First-principles data

## MoCo4Pt (space group F-43m)
r²SCAN results
remark: doubtful
E_f: -0.02 eV/atom

## LaZrPd6 (space group P4/mmm, tetragonal)
HSE06 results
DOS within ~0.2 eV of E_F: 0.160 states/eV per atom

## NbMoAgAl5 (space group Pmm2, orthorhombic)
r2SCAN+SOC results
DOS within ~0.2 eV of E_F: 0.311 states/eV per atom

## In5GaP6 (space group P3m1, trigonal), (0001)-plane biaxial strain: +2%, cell clamped out of plane
r²SCAN results
nearest-neighbor distance averaged over all atoms: 2.537 Å
shortest P–neighbor distance in the first coordination shell: 2.390 Å
longest P bond length in the first coordination shell: 2.589 Å